Simulation summary

| crystal | symmetry | theory | isotropic shear modulus μ (Hill approximation) [GPa] | aggregate Young's modulus Y (VRH) [GPa] | single-crystal elastic constant C11 [GPa] | single-crystal elastic constant C12 [GPa] | single-crystal elastic constant C44 [GPa] | ν (Hill average) |
|---|---|---|---|---|---|---|---|---|
| intermetallic CoAgAl2 | Fm-3m | PET-OMat-S (machine-learned potential) | 39.71 | 108.0 | 151.4 | 118.0 | 70.00 | 0.360 |